Computed values

| compound | symmetry | functional | result |
|---|---|---|---|
| Ti$_{2}$ZrPb$_{3}$O$_{9}$ | Cm | DFT (r2SCAN) | mean on site force constant (Pb) 95 N/m; mean on site force constant (Zr) 359 N/m; mean on site force constant (Ti) 361 N/m; mean on site force constant (O) 167 N/m |
| praseodymium chromite | Pnma | r2SCAN+U | mean on site force constant (Pr) 201 N/m; mean on site force constant (Cr) 373 N/m; mean on site force constant (O) 196 N/m |
| Cs$_{2}$Al$_{2}$O$_{9}$P$_{2}$ | P-1 | DFT (r2SCAN) | mean on site force constant (Cs) 29 N/m; mean on site force constant (Al) 475 N/m; mean on site force constant (P) 1046 N/m; mean on site force constant (O) 363 N/m |
| zinc-blende beryllium oxide | - | DFT (r2SCAN) | mean on site force constant (Be) 278 N/m; mean on site force constant (O) 339 N/m |